Computed values

- Cu (Fm-3m), Si-S pair (Si on Cu's site and S on Cu's site), 108-site supercell, 5.24 Å apart, on lattice sites 5.05 Å apart, sharing 1 host neighbour: r²SCAN shortest sulfur-copper distance 2.44 Å, offset Δr(S) from the lattice site 0.15 Å